Nb3Ru (Fm-3m); DFT-r2SCAN; PDOS(EF) of niobium 4d orbitals per eV per atom of Nb: 0.48; PDOS(EF) of ruthenium 4d orbitals per eV per atom of Ru: 0.54
Mg2Fe3P (R-3m); DFT-r2SCAN; PDOS(EF) of iron 3d orbitals per eV per atom of Fe: 0.86; PDOS(EF) of phosphorus 3p orbitals per eV per atom of P: 0.18
Sr6Ge2NS (P21/c); r2SCAN+rVV10; PDOS(EF) of strontium 4d orbitals per eV per atom of Sr: 0.30; PDOS(EF) of germanium 4s orbitals per eV per atom of Ge: 0.005; PDOS(EF) of germanium 4p orbitals per eV per atom of Ge: 1.73; PDOS(EF) of nitrogen 2p orbitals per eV per atom of N: 0.11; PDOS(EF) of sulfur 3p orbitals per eV per atom of S: 0.054
La2Au3ZnIn4 (P-4m2); DFT-r2SCAN; PDOS(EF) of lanthanum 5d orbitals per eV per atom of La: 0.87; PDOS(EF) of lanthanum 4f orbitals per eV per atom of La: 0.11; PDOS(EF) of gold 5d orbitals per eV per atom of Au: 0.088; PDOS(EF) of zinc 3d orbitals per eV per atom of Zn: 0.009; PDOS(EF) of indium 5s orbitals per eV per atom of In: 0.034; PDOS(EF) of indium 5p orbitals per eV per atom of In: 0.43
Ta6V7 (R-3m); DFT-r2SCAN; PDOS(EF) of tantalum 5d orbitals per eV per atom of Ta: 0.77; PDOS(EF) of vanadium 3d orbitals per eV per atom of V: 0.94
Sc8AsSe4S3 (R-3m); DFT-r2SCAN; PDOS(EF) of scandium 3d orbitals per eV per atom of Sc: 0.88; PDOS(EF) of arsenic 4s orbitals per eV per atom of As: 0.005; PDOS(EF) of arsenic 4p orbitals per eV per atom of As: 0.062; PDOS(EF) of selenium 4p orbitals per eV per atom of Se: 0.078; PDOS(EF) of sulfur 3p orbitals per eV per atom of S: 0.038
YFeNiSi2 (I-4m2); DFT-r2SCAN; PDOS(EF) of yttrium 4d orbitals per eV per atom of Y: 0.59; PDOS(EF) of iron 3d orbitals per eV per atom of Fe: 1.04; PDOS(EF) of nickel 3d orbitals per eV per atom of Ni: 0.45; PDOS(EF) of silicon 3p orbitals per eV per atom of Si: 0.21
Mg2Ni5ZnB2 (P4/mbm); DFT-r2SCAN; PDOS(EF) of nickel 3d orbitals per eV per atom of Ni: 0.50; PDOS(EF) of zinc 3d orbitals per eV per atom of Zn: 0.008; PDOS(EF) of boron 2p orbitals per eV per atom of B: 0.27
Ti3Fe2Be (P4/mmm); DFT-r2SCAN; PDOS(EF) of titanium 3d orbitals per eV per atom of Ti: 0.16; PDOS(EF) of iron 3d orbitals per eV per atom of Fe: 0.074
Ni5Ir (C2/m); DFT-r2SCAN; PDOS(EF) of nickel 3d orbitals per eV per atom of Ni: 1.08; PDOS(EF) of iridium 5d orbitals per eV per atom of Ir: 0.79
MnGa2AsO8 (Cmmm); r2SCAN+U; PDOS(EF) of manganese 3d orbitals per eV per atom of Mn: 0.24; PDOS(EF) of gallium 4s orbitals per eV per atom of Ga: 0.00; PDOS(EF) of gallium 4p orbitals per eV per atom of Ga: 0.008; PDOS(EF) of arsenic 4s orbitals per eV per atom of As: 0.00; PDOS(EF) of arsenic 4p orbitals per eV per atom of As: 0.005; PDOS(EF) of oxygen 2p orbitals per eV per atom of O: 0.51
ScNiZn5 (P4/mmm); DFT-r2SCAN; PDOS(EF) of scandium 3d orbitals per eV per atom of Sc: 1.33; PDOS(EF) of nickel 3d orbitals per eV per atom of Ni: 0.42; PDOS(EF) of zinc 3d orbitals per eV per atom of Zn: 0.010